Calculated properties

compound	symmetry	method	formation energy from the elements [eV/atom]
Cs4BeSb2	R-3m, no. 166	MACE-MPA-0 (machine-learned potential)	-0.34